Calculations on the third transition state in the aqueous cleavage of the Si-O bond of Si(OH)3-OSiH3 (a cluster model of SiO2) by HF2⁻ with NH4⁺ (3 further explicit waters, etchant at 1 mol/L, its parts already together, associative path; at this point: Si-O breaks) with ωB97M-V/SMD//B3LYP-D4 yield a Si-O Wiberg bond order (bond to the leaving group) of 0.21, an intrinsic atomic orbital charge on the central Si of 1.94 e and an intrinsic atomic orbital charge on the leaving O of -0.87 e. With optB88-vdW//rev-vdW-DF2, we obtain for the reaction Ni(dmap)2* → Ni(CH3N(CH3)CH2C(CH3)O)(dmap)* + H* on Al/Ni-terminated NiAl(110) (dmap: 1-dimethylamino-2-propoxide) (remark: this method puts whole depositions too far uphill) a reaction energy (each species adsorbed separately) of -0.40 eV. With rev-vdW-DF2, we obtain for the phase change InBr3 (solid) → InBr3 (gas) (sheet structure in C2/m, primitive cell of 2 formula units) (remark: this method missed its lab check on differences between like compounds; the volume may be wrong, to judge by measurements; this functional's sublimation energies depend on the pseudopotentials) a static sublimation energy (no vibrations) of 139.5 kJ/mol and a sublimation enthalpy at 298 K of 134.7 kJ/mol. With ωB97M-V/SMD//B3LYP-D4, we obtain for the oxidation of the Ge–Ge bond in the germanium cluster model GeH2F–GeH3 by peracetic acid in aqueous solution (1 M etchant, +3 explicit H2O, multi-step oxidation) (remark: this method missed its lab check) a Gibbs energy of the reactant complex relative to the separated reactants (25 °C) of 23.2 kJ/mol, a Gibbs energy of the intermediate relative to the separated reactants (adduct, 25 °C) of 57.5 kJ/mol and a Gibbs energy of the product complex relative to the separated reactants (25 °C) of -356.3 kJ/mol.